CuHg2GaTe2S2 in P1 was studied in DFT-LDA, where its energy of mixing from CuHg2GaTe4 and CuHg2GaS4 in the I-4 structure equals 20.03 meV/atom.